Calculated properties

* NdMg5Ni (Cmcm), (011) surface, no spin: DFT-PBEsol surface energy σ 1.01 J m-2
* Au₃Mg₂Y (0001) (P3̄m1): DFT (r2SCAN) surface energy σ 1.02 J m-2
* Zn₃MgS₄ (210) (P4̄3m): DFT (r2SCAN) surface energy σ 0.76 J m-2
* Sc₅Se₄ (110) (I4/m): DFT (r2SCAN) surface energy σ 0.51 J m-2
* BaSeO3 (P21/m), (110) surface: DFT (r2SCAN) surface energy σ 0.32 J m-2
* NaSrMo2O6 (P4/mmm), (102) surface: r2SCAN+rVV10 surface energy σ 1.54 J m-2
* Mg15ZnS16 (Im-3m), (310) surface: DFT (r2SCAN) surface energy σ 0.65 J m-2
* PdNiAs (213̄1) (P6̄2m), spin polarisation off: DFT (r2SCAN) surface energy σ 0.95 J m-2
* CdAs₂O₆ (0001) (P3̄1m): DFT (r2SCAN) surface energy σ 1.03 J m-2
* Ga₂InAs₃ (010) (Cc): r2SCAN+rVV10 surface energy σ 0.78 J m-2
* AgInAl4Se8 (C2), (11-1) surface: DFT (r2SCAN) surface energy σ 0.50 J m-2
* Nb₂CoBa₃O₉ (0001) (P3̄m1): DFT (r2SCAN) surface energy σ 0.99 J m-2
* defect chalcopyrite Ga₂ZnTe₄ (101): r2SCAN+rVV10 surface energy σ 0.50 J m-2
* Ni₂Te₄Br (0001) (R3̄m), spin polarisation off: r2SCAN+rVV10 surface energy σ 0.27 J m-2
* GaGe2Sb (I-42d), (112) surface: r2SCAN+rVV10 surface energy σ 0.79 J m-2
* PtGe64 (R-3m), (0001) surface: DFT (r2SCAN) surface energy σ 1.14 J m-2
* InSb₂Se₃ (0001) (P3̄m1): r2SCAN+rVV10 surface energy σ 0.14 J m-2
* In₂SrS₄ (110) (Pnma): r2SCAN+rVV10 surface energy σ 0.82 J m-2
* Gd₂RaO₄ (001) (Pnma), spin polarisation off: DFT (r2SCAN) surface energy σ 0.82 J m-2
* Ru₂WLi (111) (Fm3̄m): DFT (r2SCAN) surface energy σ 2.55 J m-2
* HgMgNd (202̄1) (P6̄2m): DFT (r2SCAN) surface energy σ 1.01 J m-2
* Au₂CuAsO₄ (001) (P1): DFT (r2SCAN) (remark: may be polar) surface energy σ 0.46 J m-2
* CrTiAs (112̄1) (P6̄2m), spin polarisation off: DFT-PBEsol surface energy σ 2.03 J m-2
* ReTiHf (101) (Imma): DFT (r2SCAN) surface energy σ 2.66 J m-2